Computed values

SnZnAg$_2$S$_4$ (space group I-42m), applied [110]–[001] shear of +1.8%
functional: SevenNet-l3i5+D3(BJ) (machine-learned potential)
energy relative to the unstrained structure: 0.452 meV/atom
shear stress τ: 0.362 GPa

TiSnBa$_2$O$_6$ (space group P4/mmm), (001) plane strained biaxially by -2%
functional: GGA-PBE
energy relative to the unstrained structure: 11.04 meV/atom
direction-averaged in-plane stress σ$_{ip}$ (positive for tension): -6.385 GPa

Cu$_3$TeS$_3$Cl (space group R3m), (0001) plane strained biaxially by -1.6%
functional: GGA-PBE
energy relative to the unstrained structure: 3.392 meV/atom
direction-averaged in-plane stress σ$_{ip}$ (positive for tension): -1.559 GPa

Nb$_2$AsP (space group Pc), -0.75% strain applied along the [001] axis
functional: MACE-MPA-0 (machine-learned potential)
energy relative to the unstrained structure: 0.657 meV/atom
σ (uniaxial, tension positive): -1.692 GPa